Calculated properties

Formula & Symmetry & System & Functional & Remark & Ionization potential [eV] \\
\hline
In$_2$Ga$_3$As$_4$Sb (100) surface & I$\bar{4}$m2, tetragonal & film 8.4 angstroms in thickness & DFT-PBEsol & - & 4.51 \\
BaMg2O3 & Immm & (100) surface, 3.5 Å film & r²SCAN+D3(BJ) & - & 4.44 \\
FrZnBi & - & (11-20) film, about 9 Å thick, with Sb for the outermost Bi & BEEF-vdW & - & 3.65 \\
Mg$_2$CdZnTe$_4$ (11$\bar{2}$0) surface & R3m, rhombohedral & film 11.2 angstroms in thickness & mBEEF & - & 5.91 \\
SrYAgSe$_3$ (001) surface & P2$_1$/m, monoclinic & film 8.9 angstroms in thickness & TASK & - & 5.17 \\
Hf$_2$ZrS$_3$Se$_3$ & P31m, trigonal & isolated sheet, number of layers: 1 & rev-vdW-DF2 & doubtful & 6.06 \\
BaGaAlTe$_4$ (100) surface & P4/nbm, tetragonal & film 16.8 angstroms in thickness & r²SCAN+D4 & - & 5.68 \\
MgPbSe$_2$ (11$\bar{2}$0) surface & R3m, rhombohedral & film 10.0 angstroms in thickness & DFT-r2SCAN & - & 5.04 \\
InMnI$_3$ & - & slab cut parallel to the (110) plane, thickness: approx. 8 Å, indexing: ordered cell, substitution: Br for outermost I & DFT-HSE06 & - & 6.31 \\
Cd$_2$ZnS$_2$Te (010) surface & Imm2, orthorhombic & film 8.4 angstroms in thickness & DFT-PBEsol & - & 5.11 \\
InTiF5 & Imm2 & (010) surface, 4.5 Å film & HSE12 & - & 8.21 \\
Ga3PAs2 & - & (010) film, about 10 Å thick ({10-10} on the underlying hexagonal axes), with Sb for the outermost As & DFT-HSE06 & - & 4.27 \\
HgZn4STe4 & Imm2 & (100) surface, 6.4 Å film & DFT-r2SCAN & - & 5.59 \\
Ba2SiO2S2 & P21/m & (010) surface, 6.1 Å film & DFT-HSE06 & - & 5.45 \\
Rb$_4$BeP$_2$ & - & slab cut parallel to the (11$\bar{2}$0) plane, thickness: approx. 9 Å, indexing: ordered cell, substitution: Cd for outermost Be & DFT-PBEsol & - & 2.74 \\
CsPbTlBr$_6$ (11$\bar{2}$0) surface & P312, trigonal & film 11.3 angstroms in thickness & PBEsol+D3(BJ) & - & 6.29 \\